First-principles data

rutile RuO2, point defect N_O, 1 in 16 by PBEsol -> substitution energy 2.3 eV
A15 Nb3Sn, point defect Pb_Sn, 1 in 8 by PBEsol -> substitution energy 1.1 eV